- scandium indium gallium nitride Sc2In3Ga3N8 (No. 156), Cd atom occupying a Ga lattice site (Cd_Ga) (site 1 of 3), 1 out of 12: GGA-PBEsol substitutional energy 2.95 eV